hydroxylated anatase TiO2(001), with 4.7 terminal OH per nm², surface Ti atom (bonded to 5 O, and to O of the adsorbate; 1.5 Å below the adsorbate-free surface's top heavy atom) beside the adsorbed product of the step O-Ti(OiPr)3* + H2O → O-Ti(OH)(OiPr)2* + iPrOH (earlier: Ti(OiPr)4 binds at O-H and loses OiPr as iPrOH), coverage 0.78 per nm²
functional: r²SCAN ΔSCF on r²SCAN+rVV10 geometries
remark: its lab check passed, but had no case like this; the real surface's full reconstruction is left out; its calibration, in a metal, may not carry over; the product may have lower forms; less sure for a transition metal in a compound
core-level Ti 2p3/2 binding energy (from the vacuum level of the adsorbate-free surface, calibrated to one measured line): 463.29 eV

bare Ru(0001), (1-ethyl-1,4-cyclohexadiene)(ethylbenzene)ruthenium adsorbed on a full inhibitor layer of trimethoxy(propyl)silane (bound by Si(nPr)(OMe)3 → SiC6H15O3* + ½ H2; 1.9 per nm²), less one molecule per cell,, 1.57 nm² cell
functional: r²SCAN+rVV10
shortest distance from the molecule's C to the surface's Ru: 2.19 Å
height of the precursor's Ru above the undisturbed layer's top heavy atom: -1.3 Å
net Bader charge of the adsorbed molecule: -0.44 e

WF₆ precursor or reactant on a fluorinated α-Al₂O₃(0001) surface with 15.3 bridging fluorine atoms per nm², molecular adsorbate, areal density 0.73 nm⁻²
functional: r²SCAN+rVV10
shortest nonbonded distance from adsorbate F to surface F: 2.87 Å
largest change in W-F bond length on adsorption: 0.001 Å

bare Si(100), with buckled dimers (p(2×2)), etch step (*Si)2(*SiF)SiF → the surface without it + SiF2(g) (SiF2 leaving, with its neighbour's F; once the site has reacted with 1 F2), 1.18 nm² cell
functional: r²SCAN+rVV10
remark: it's only for a move to another site; its electronic state is in doubt; the saddle may be that of another motion
zero-point correction to the activation barrier: -0.11 eV

amorphous In-Ga-Zn oxide (In:Ga:Zn = 4:1:1), Ga atom (bonded to 5 O; 3.79 Å from the defect) at an O vacancy holding one H (charge -1; as H on metal; the missing O was bonded to 2 In and 1 Ga; nearest metals In at 1.7 Å, In at 1.8 Å, In at 2.1 Å, In at 3.0 Å and In at 3.6 Å)
functional: LAK on r²SCAN geometries
remark: such values missed their lab check; a learned potential made the glass; it may ionize in a larger cell; metals trap two of the electrons, and in HSE06 such forms are almost never as stable as charge +1
quadrupole coupling C_Q of ⁷¹Ga: -6.6 MHz

zinc blende SiC, substitutional Sn impurity at the C site, BTE-RTA at 300 K, neutral defect density of 1e20 cm^-3
functional: r²SCAN + T-matrix and Boltzmann transport
remark: this method missed its lab check; may not be converged in the phonon mesh
phonon frequency (below which 50% of the heat is carried): 2.1 THz
phonon mean free path (below which 50% of the heat is carried): 1400 nm

2H-WSe₂, Ru interstitial
functional: r²SCAN+rVV10 with HSE06 band edges
remark: a lower state may be missing; less sure for a partly filled d or f shell
transition level above valence band (+1/0): 0.54 eV
transition level below conduction band (+1/0): 0.97 eV
transition level above valence band (0/-1): 0.92 eV
transition level below conduction band (0/-1): 0.58 eV

diffusion of the Si self-interstitial along the coincidence interface of C54 TiSi2(001) with two sheets of graphene, matched at 1:4 surface cells, rotated by 0.1°, graphene strained by -2.8% and -3.4%, with a the shortest axis and c the longest
functional: r²SCAN+rVV10
remark: the same calculation in r2SCAN missed its lab check; an idealized interface; may depend on the cell's width
migration barrier (along [110]): 1.56 eV
migration barrier (in the plane, perpendicular to [110]): 1.29 eV
migration barrier in the easiest direction minus the bulk's: 1.22 eV
migration barrier in the easiest direction minus the bulk's, plus the segregation energy: -0.39 eV

the reactant complex of the gas-phase protolysis Ir(acac)(cod) + HI → Ir(cod)I + Hacac, singlet; Hacac: acetylacetone (enol), acac: acetylacetonate, cod: 1,5-cyclooctadiene
functional: r²SCAN-D4//ωB97X-D3(BJ)
remark: not checked against measurements
enthalpy at 298 K relative to the separated reactants: -69.8 kJ/mol

RhH(PF₃)₄ on Al/Rh-terminated RhAl(110) with 1.7 preadsorbed CH₃CH(CH₂)CH₃ per nm², simulation cell of 1.77 nm² in the surface plane
functional: optB88-vdW//rev-vdW-DF2
remark: the same calculation in rev-vdW-DF2 missed its lab check on clean surfaces
adsorption energy (negative if bound): -1.08 eV
change in adsorption energy from the clean surface (positive if weaker): -0.30 eV

Sc-doped m-HfO₂ (P21/c), 6.25 cat% Sc, with 1.56% compensating O vacancies, 0% biaxial strain relative to the polar phase's (111) plane, lowest-energy orientation for this phase, one Hf₃₀Sc₂O₆₃ SQS cell
functional: r²SCAN+rVV10
remark: not checked against measurements; the monoclinic phase is strongly distorted
mean static permittivity (at fixed strain): 24.1
static permittivity normal to the film (at fixed strain, with its long axis at about 55° to the film's normal, its twofold axis at about 55° to the film's normal and the normal within its acute angle): 20.9
mean optical permittivity: 4.53
lowest principal static permittivity (at fixed strain): 15.4
middle principal static permittivity (at fixed strain): 21.9
highest principal static permittivity (at fixed strain): 35.1

bare hexagonal La2O3(0001), O atom (in C2H3O2; bonded to C, and to 2 La of the surface; one of 2 alike) of reacted acetic acid (split into C2H3O2 (on La) and H (on O)), coverage 0.83 per nm²
functional: PBEsol ΔSCF on r²SCAN+rVV10 geometries
remark: not checked against measurements; other products may be lower; a little less sure, as it converged slowly
core-level O 1s binding-energy shift (relative to O bonded to C in gaseous AcOH): -1.91 eV